{"compound": "LaRhIr2Al4", "space_group": "No. 166", "method": "r2SCAN meta-GGA", "electrons per atom (filled shells, La 5d)": 2.2, "band centre from the Fermi level (filled shells, La 5d) [eV]": -1.76, "electrons per atom (filled shells, La 4f)": 0.1, "band centre from the Fermi level (filled shells, La 4f) [eV]": -1.43, "electrons per atom (filled shells, Rh 4d)": 8.5, "band centre from the Fermi level (filled shells, Rh 4d) [eV]": -3.33}
{"compound": "Tutton salt Rb2Mn(SeO4)2·6H2O", "method": "r2SCAN+U", "electrons per atom (filled shells, Se 4p)": 1.4, "band centre from the valence band top (filled shells, Se 4p) [eV]": -6.44, "electrons per atom (filled shells, O 2p)": 5.0, "band centre from the valence band top (filled shells, O 2p) [eV]": -4.14}
{"compound": "La6In5Sn", "space_group": "Cmmm", "method": "r2SCAN meta-GGA", "electrons per atom (filled shells, In 5p)": 1.9, "band centre from the Fermi level (filled shells, In 5p) [eV]": -1.63, "electrons per atom (filled shells, Sn 5s)": 1.4, "band centre from the Fermi level (filled shells, Sn 5s) [eV]": -7.34, "electrons per atom (filled shells, Sn 5p)": 2.7, "band centre from the Fermi level (filled shells, Sn 5p) [eV]": -1.99}
{"compound": "AuCu3-type YIn3", "space_group": "No. 221", "method": "r2SCAN meta-GGA", "electrons per atom (filled shells, Y 4d)": 2.4, "band centre from the Fermi level (filled shells, Y 4d) [eV]": -2.20, "electrons per atom (filled shells, In 5s)": 1.1, "band centre from the Fermi level (filled shells, In 5s) [eV]": -5.52, "electrons per atom (filled shells, In 5p)": 2.0, "band centre from the Fermi level (filled shells, In 5p) [eV]": -3.12}
{"compound": "Ba2Pt6SiAs", "space_group": "No. 166", "method": "r2SCAN meta-GGA", "electrons per atom (filled shells, Ba 5p)": 6.0, "band centre from the Fermi level (filled shells, Ba 5p) [eV]": -13.48, "electrons per atom (filled shells, Pt 5d)": 9.1, "band centre from the Fermi level (filled shells, Pt 5d) [eV]": -3.28, "electrons per atom (filled shells, Si 3p)": 2.9, "band centre from the Fermi level (filled shells, Si 3p) [eV]": -4.47}
{"compound": "Sc2W3O12 (scandium tungstate)", "space_group": "No. 13", "method": "r2SCAN meta-GGA", "electrons per atom (filled shells, Sc 3d)": 1.1, "band centre from the valence band top (filled shells, Sc 3d) [eV]": -2.89, "electrons per atom (filled shells, W 5d)": 3.0, "band centre from the valence band top (filled shells, W 5d) [eV]": -4.00, "electrons per atom (filled shells, O 2p)": 4.8, "band centre from the valence band top (filled shells, O 2p) [eV]": -2.28}
{"compound": "CrSnSe2", "space_group": "P1", "method": "r2SCAN meta-GGA", "electrons per atom (filled shells, Cr 3d)": 4.8, "band centre from the valence band top (filled shells, Cr 3d) [eV]": -2.17, "electrons per atom (filled shells, Sn 5s)": 1.8, "band centre from the valence band top (filled shells, Sn 5s) [eV]": -5.89, "electrons per atom (filled shells, Sn 5p)": 1.9, "electrons per atom (filled shells, Se 4p)": 4.6}
{"compound": "Cs2AuBr7", "space_group": "I4/mmm", "method": "r2SCAN+rVV10", "electrons per atom (filled shells, Cs 5p)": 6.0, "band centre from the valence band top (filled shells, Cs 5p) [eV]": -6.98, "electrons per atom (filled shells, Au 5d)": 9.2, "band centre from the valence band top (filled shells, Au 5d) [eV]": -3.81, "electrons per atom (filled shells, Br 4p)": 5.3, "band centre from the valence band top (filled shells, Br 4p) [eV]": -1.67}
{"compound": "Pb4VO5(BO3)", "space_group": "No. 14", "method": "r2SCAN meta-GGA", "electrons per atom (filled shells, Pb 6s)": 1.8, "band centre from the valence band top (filled shells, Pb 6s) [eV]": -5.50, "electrons per atom (filled shells, Pb 6p)": 1.0, "band centre from the valence band top (filled shells, Pb 6p) [eV]": -2.94, "electrons per atom (filled shells, V 3d)": 3.0, "band centre from the valence band top (filled shells, V 3d) [eV]": -3.44}
{"compound": "YPaGe2O8", "space_group": "I-4m2", "method": "r2SCAN meta-GGA", "electrons per atom (filled shells, Y 4d)": 1.1, "band centre from the valence band top (filled shells, Y 4d) [eV]": -2.36, "electrons per atom (filled shells, Pa 6d)": 1.5, "band centre from the valence band top (filled shells, Pa 6d) [eV]": -3.03, "electrons per atom (filled shells, Pa 5f)": 1.4, "band centre from the valence band top (filled shells, Pa 5f) [eV]": -1.76}
{"compound": "Ta5W5Mo2", "space_group": "No. 12", "method": "r2SCAN meta-GGA", "electrons per atom (filled shells, Ta 5d)": 4.0, "band centre from the Fermi level (filled shells, Ta 5d) [eV]": -2.21, "electrons per atom (filled shells, W 5d)": 4.9, "band centre from the Fermi level (filled shells, W 5d) [eV]": -2.38, "electrons per atom (filled shells, Mo 4d)": 5.3, "band centre from the Fermi level (filled shells, Mo 4d) [eV]": -2.31}
{"compound": "AcPdTaO6", "space_group": "No. 163", "method": "r2SCAN meta-GGA", "electrons per atom (filled shells, Ta 5d)": 2.3, "band centre from the valence band top (filled shells, Ta 5d) [eV]": -3.85, "electrons per atom (filled shells, O 2p)": 4.8, "band centre from the valence band top (filled shells, O 2p) [eV]": -2.51}